Computed values

3C-SiC [F-43m], platinum substitutional on carbon, neutral point defects, number density 1·10²⁰ cm⁻³ | r2SCAN + T-matrix and Boltzmann transport (remark: this method missed its lab check) | lattice thermal conductivity at 300 K (with only the defect's mass change): 165 W/(m K) | lattice thermal conductivity at 300 K (with only the defect's force-constant change): 282 W/(m K)